compound & case & method & remark & result \\
\hline
Si dangling bond bonded to two O atoms and one Si atom near the interface between SiO2 and Si(111) & 1.4 Å into the amorphous SiO2 from interface 1, total charge 0, reaction: Si• + H2O → Si-OH + H & DFT (r2SCAN) & one path at one site in one model; the bonds that change differ from those named; the released atom ends up bonded, not free; an end point may not be fully relaxed; only one step of a longer route, starting from an intermediate; the reactants have a lower arrangement; only H's modes are counted; not checked against measurements & zero-point energy contribution to the forward reaction barrier for hydrogen (¹H) -0.211 eV; ΔZPE of the forward barrier for D -0.149 eV; zero-point shift of the backward barrier, protium -0.114 eV; ΔZPE‡_rev (D) -0.081 eV; ΔZPE of reaction for H -0.097 eV; reaction ZPE change, products minus reactants, with D -0.069 eV \\
reaction Ir(acac)3* → Ir(CH3C(O)CC(CH3)O)(acac)2* + H* on Ir(111) predosed with 3.7 NH per nm² & 1.61 nm² cell, acac: acetylacetonate & rev-vdW-DF2 & the layer has a lower arrangement that the search missed; the layer rearranges into a higher form than its reference, and a lower one may exist; the search may have missed a lower arrangement of the layer & ΔZPE‡ (forward) -0.15 eV \\